Calculated properties

## triclinic potassium barium bromide (K2BaBr6) (P-1, triclinic)
r2SCAN+rVV10 shifted to the HSE06 gap results
refractive index n (λ → ∞): 2.02
electronic dielectric constant: 4.06
refractive index at 589 nm: 2.22
long-wavelength Δn: 0.798
birefringence (λ = 589 nm): 1.205
absorption threshold for vertical transitions at α = 1 μm⁻¹: 3.07 eV

## CuTi3V2(PO4)6 (P1)
r2SCAN+U shifted to the HSE06 gap results
refractive index n (λ → ∞): 1.90
electronic dielectric constant: 3.62
refractive index at 589 nm: 2.07
long-wavelength Δn: 0.174
birefringence (λ = 589 nm): 0.403
absorption threshold for vertical transitions at α = 1 μm⁻¹: 1.65 eV

## orthorhombic NNa5O4W (Cmc2_1, orthorhombic)
r2SCAN shifted to the HSE06 gap results
refractive index n (λ → ∞): 1.80
electronic dielectric constant: 3.23
refractive index at 589 nm: 1.84
long-wavelength Δn: 0.076
birefringence (λ = 589 nm): 0.078
νd: 27

## trigonal ordered CaI1.5Br0.5 (P-3m1, trigonal)
r2SCAN+rVV10 shifted to the HSE06 gap results
refractive index n (λ → ∞): 1.89
electronic dielectric constant: 3.56
refractive index at 589 nm: 1.93
long-wavelength Δn: 0.018
birefringence (λ = 589 nm): 0.020
νd: 26

## orthorhombic lithium cobalt hydride (Li5CoH8) (Cmmm, orthorhombic)
r2SCAN shifted to the HSE06 gap results
refractive index n (λ → ∞): 1.80
electronic dielectric constant: 3.24
refractive index at 589 nm: 1.84
long-wavelength Δn: 0.020
birefringence (λ = 589 nm): 0.024
νd: 26

## rhombohedral rubidium iridium sulfide (RbIrS2) (R3m, rhombohedral)
r2SCAN shifted to the HSE06 gap results
refractive index n (λ → ∞): 2.71
electronic dielectric constant: 7.36
refractive index at 589 nm: 2.98
long-wavelength Δn: 0.482
birefringence (λ = 589 nm): 0.641
absorption threshold for vertical transitions at α = 1 μm⁻¹: 2.47 eV

## rhombohedral calcium zinc molybdenum oxide (Ca2ZnMoO6) (R3, rhombohedral)
r2SCAN shifted to the HSE06 gap results
refractive index n (λ → ∞): 2.21
electronic dielectric constant: 4.89
refractive index at 589 nm: 2.31
long-wavelength Δn: 0.037
birefringence (λ = 589 nm): 0.039
νd: 16

## tetragonal FeO6SbSn (P4_2nm, tetragonal)
r2SCAN+U shifted to the HSE06 gap results
refractive index n (λ → ∞): 2.03
electronic dielectric constant: 4.12
refractive index at 589 nm: 2.09
long-wavelength Δn: 0.098
birefringence (λ = 589 nm): 0.100
νd: 24

## monoclinic AsHO5Te (P2_1/c, monoclinic)
r2SCAN+rVV10 shifted to the HSE06 gap results
refractive index n (λ → ∞): 1.94
electronic dielectric constant: 3.77
refractive index at 589 nm: 1.99
long-wavelength Δn: 0.165
birefringence (λ = 589 nm): 0.190
νd: 30

## monoclinic GeO5Y2 (C2/c, monoclinic)
r2SCAN shifted to the HSE06 gap results
refractive index n (λ → ∞): 1.81
electronic dielectric constant: 3.29
refractive index at 589 nm: 1.84
long-wavelength Δn: 0.024
birefringence (λ = 589 nm): 0.025
νd: 50
experimental value: GeO5Y2 (phase not stated): refractive index 1.848

## tetragonal manganese zirconium tantalum oxide (MnZrTaO6) (P4_2nm, tetragonal)
r2SCAN+U shifted to the HSE06 gap results
refractive index n (λ → ∞): 2.16
electronic dielectric constant: 4.67
refractive index at 589 nm: 2.23
long-wavelength Δn: 0.193
birefringence (λ = 589 nm): 0.210
νd: 19

## monoclinic La2O5Si
r2SCAN shifted to the HSE06 gap results
refractive index n (λ → ∞): 1.85
electronic dielectric constant: 3.43
refractive index at 589 nm: 1.88
long-wavelength Δn: 0.028
birefringence (λ = 589 nm): 0.030
νd: 50
experimental value: refractive index 1.875 (at 589 nm, greatest principal value)

## orthorhombic sodium barium copper oxide (NaBa2Cu3O6) (Fmmm, orthorhombic)
r2SCAN shifted to the HSE06 gap results
refractive index n (λ → ∞): 2.11
electronic dielectric constant: 4.46
refractive index at 589 nm: 2.36
long-wavelength Δn: 0.151
birefringence (λ = 589 nm): 0.260
absorption threshold for vertical transitions at α = 1 μm⁻¹: 2.13 eV

## orthorhombic potassium sodium thallium arsenide (K2NaTlAs2) (Ibam, orthorhombic)
r2SCAN+rVV10 shifted to the HSE06 gap results
refractive index n (λ → ∞): 2.99
electronic dielectric constant: 8.96
refractive index at 589 nm: 3.50
long-wavelength Δn: 0.262
birefringence (λ = 589 nm): 1.163
absorption threshold for vertical transitions at α = 1 μm⁻¹: 1.12 eV

## monoclinic SSc2Se2 (C2/m, monoclinic)
r2SCAN shifted to the HSE06 gap results
refractive index n (λ → ∞): 2.77
electronic dielectric constant: 7.66
refractive index at 589 nm: 3.16
long-wavelength Δn: 0.062
birefringence (λ = 589 nm): 0.129
absorption threshold for vertical transitions at α = 1 μm⁻¹: 2.49 eV

## B8 BaO
r2SCAN shifted to the HSE06 gap results
refractive index n (λ → ∞): 1.99
electronic dielectric constant: 3.98
refractive index at 589 nm: 2.04
long-wavelength Δn: 0.005
birefringence (λ = 589 nm): 0.014
νd: 27
experimental value: BaO (Fm-3m): electronic permittivity 3.9 (from n squared); BaO (rock-salt, Fm-3m): refractive index 1.98 (at 589 nm)

## monoclinic CaGe2O6Sr (C2/c, monoclinic)
r2SCAN shifted to the HSE06 gap results
refractive index n (λ → ∞): 1.73
electronic dielectric constant: 3.00
refractive index at 589 nm: 1.75
long-wavelength Δn: 0.039
birefringence (λ = 589 nm): 0.039
νd: 48

## rhombohedral cesium beryllium gallium fluoride (CsBe2GaF8) (R-3m, rhombohedral)
r2SCAN shifted to the HSE06 gap results
refractive index n (λ → ∞): 1.37
electronic dielectric constant: 1.87
refractive index at 589 nm: 1.37
long-wavelength Δn: 0.003
birefringence (λ = 589 nm): 0.003
νd: 110

## tetragonal cesium potassium tantalum telluride (Cs2KTaTe4) (I-42m, tetragonal)
r2SCAN+rVV10 shifted to the HSE06 gap results
refractive index n (λ → ∞): 2.29
electronic dielectric constant: 5.26
refractive index at 589 nm: 2.75
long-wavelength Δn: 0.017
birefringence (λ = 589 nm): 0.179
absorption threshold for vertical transitions at α = 1 μm⁻¹: 2.09 eV

## monoclinic iron titanium oxide (Fe2TiO4) (C2/c, monoclinic)
r2SCAN+U shifted to the HSE06 gap results
refractive index n (λ → ∞): 2.27
electronic dielectric constant: 5.13
refractive index at 589 nm: 2.57
long-wavelength Δn: 0.053
birefringence (λ = 589 nm): 0.104
absorption threshold for vertical transitions at α = 1 μm⁻¹: 2.14 eV

## trigonal calcium zinc fluoride (CaZn2F6) (P-31m, trigonal)
r2SCAN shifted to the HSE06 gap results
refractive index n (λ → ∞): 1.46
electronic dielectric constant: 2.12
refractive index at 589 nm: 1.46
long-wavelength Δn: 0.013
birefringence (λ = 589 nm): 0.014
νd: 98

## rhombohedral P2Se6Te (R3, rhombohedral)
r2SCAN+rVV10 shifted to the HSE06 gap results
refractive index n (λ → ∞): 3.41
electronic dielectric constant: 11.6
refractive index at 589 nm: 5.21
long-wavelength Δn: 0.455
birefringence (λ = 589 nm): 1.290
absorption threshold for vertical transitions at α = 1 μm⁻¹: 2.01 eV

## monoclinic manganese sulfide (MnS2) (P2_1/m, monoclinic)
r2SCAN+rVV10 shifted to the HSE06 gap results
refractive index n (λ → ∞): 3.57
electronic dielectric constant: 12.7
refractive index at 589 nm: 3.85
long-wavelength Δn: 0.924
birefringence (λ = 589 nm): 1.103
absorption threshold for vertical transitions at α = 1 μm⁻¹: 1.40 eV
experimental value: MnS2 (hauerite, Pa-3): refractive index 2.69 (single crystal, at 671 nm, lithium light); MnS2 (hauerite, pyrite type, Pa-3): electronic permittivity 6.139 (infrared spectrum)

## tetragonal magnesium manganese indium oxide (MgMnInO4) (P4_122, tetragonal)
r2SCAN+U shifted to the HSE06 gap results
refractive index n (λ → ∞): 1.99
electronic dielectric constant: 3.96
refractive index at 589 nm: 2.06
long-wavelength Δn: 0.119
birefringence (λ = 589 nm): 0.127
absorption threshold for vertical transitions at α = 1 μm⁻¹: 2.88 eV

## trigonal barium aluminum ruthenium oxide (BaAlRuO6) (P312, trigonal)
r2SCAN shifted to the HSE06 gap results
refractive index n (λ → ∞): 2.42
electronic dielectric constant: 5.87
refractive index at 589 nm: 2.70
long-wavelength Δn: 0.094
birefringence (λ = 589 nm): 0.387
absorption threshold for vertical transitions at α = 1 μm⁻¹: 1.83 eV

## rhombohedral Ac2F4Se (R-3m, rhombohedral)
r2SCAN shifted to the HSE06 gap results
refractive index n (λ → ∞): 1.95
electronic dielectric constant: 3.78
refractive index at 589 nm: 1.99
long-wavelength Δn: 0.003
birefringence (λ = 589 nm): 0.009
νd: 29

## triclinic C10H10Cl2N2O (P-1, triclinic)
r2SCAN+rVV10 shifted to the HSE06 gap results
refractive index n (λ → ∞): 1.75
electronic dielectric constant: 3.05
refractive index at 589 nm: 1.79
long-wavelength Δn: 0.115
birefringence (λ = 589 nm): 0.128
νd: 26

## trigonal lanthanum aluminum iridium oxide (LaAlIrO6) (P-31c, trigonal)
r2SCAN shifted to the HSE06 gap results
refractive index n (λ → ∞): 2.39
electronic dielectric constant: 5.69
refractive index at 589 nm: 3.02
long-wavelength Δn: 0.138
birefringence (λ = 589 nm): 0.506
absorption threshold for vertical transitions at α = 1 μm⁻¹: 2.07 eV

## orthorhombic potassium sodium gold antimonide (KNaAuSb) (Amm2, orthorhombic)
r2SCAN+rVV10 shifted to the HSE06 gap results
refractive index n (λ → ∞): 3.13
electronic dielectric constant: 9.77
refractive index at 589 nm: 3.71
long-wavelength Δn: 0.863
birefringence (λ = 589 nm): 1.588
absorption threshold for vertical transitions at α = 1 μm⁻¹: 1.39 eV

## tetragonal potassium gold fluoride (K5AuF8) (I-4, tetragonal)
r2SCAN shifted to the HSE06 gap results
refractive index n (λ → ∞): 1.48
electronic dielectric constant: 2.21
refractive index at 589 nm: 1.50
long-wavelength Δn: 0.087
birefringence (λ = 589 nm): 0.095
νd: 53

## monoclinic rubidium potassium vanadium fluoride (Rb2KVF6) (C2/m, monoclinic)
r2SCAN+U shifted to the HSE06 gap results
refractive index n (λ → ∞): 1.45
electronic dielectric constant: 2.10
refractive index at 589 nm: 1.46
long-wavelength Δn: 0.004
birefringence (λ = 589 nm): 0.004
νd: 86

## monoclinic cesium lead cobalt bromide (Cs2PbCoBr6) (C2/m, monoclinic)
r2SCAN+U+rVV10 shifted to the HSE06 gap results
refractive index n (λ → ∞): 1.90
electronic dielectric constant: 3.62
refractive index at 589 nm: 1.96
long-wavelength Δn: 0.069
birefringence (λ = 589 nm): 0.077
νd: 23